DFT results

PBEsol predicts that tetragonal RuRhNi3Al5 (P4mm, No. 99) has a volume of 12.3 Å³/atom.